Task: estimate the HISS result for the P_Si–V_O center in low quartz (SiO2) (total magnetic moment 0 μB for q = +3 and 1 μB for q = +2, metastable configuration at q = +2) (remark: it has rearranged away from the named sites; the pair isn't bound at some charges; an unsure charge correction; other motions may carry the capture; the carrier changes its orbital on the way; such barriers missed their lab check, and real ones can be far lower).
Answer: Marcus barrier for electron capture in charge state +3 0.73 eV

Q: What does r2SCAN give for S_O in alpha-Al2O3 [R-3c, no. 167] (total magnetic moment 1 μB for q = +3 and 0 μB for q = +2, metastable configuration at q = +2) (remark: it has rearranged away from the named sites; one charge is never the lowest (negative U); one vibration describes it poorly; such barriers missed their lab check, and real ones can be far lower)?
A: The Marcus barrier for electron capture in charge state +3 is 1.91 eV, the classical barrier for hole capture at charge state +2 (configuration-coordinate diagram) is 0.10 eV and the Marcus barrier height for hole trapping at the defect with charge +2 is 0.14 eV.

Q: What does r2SCAN give for the F_O–V_O center in baddeleyite-type HfO2 (4-fold Hf-coordinated O site (mean distance 2.20 Å) and 3-fold Hf-coordinated O site (mean distance 2.08 Å), total magnetic moment 1 μB for q = +2 and 0 μB for q = +1, metastable configuration for q = +2) (remark: the pair isn't bound at some charges; such barriers missed their lab check, and real ones can be far lower)?
A: The Marcus barrier for electron capture in charge state +2 is 0.25 eV.

Task: estimate the HSE06 result for In_Si in Si (spin state with total moment 1 μB for defect charge 0 and 0 μB for defect charge -1) (remark: the carrier changes its orbital on the way; depends on the cell's size; such barriers missed their lab check, and real ones can be far lower).
Answer: Marcus barrier height for hole trapping at the defect with charge -1 0.04 eV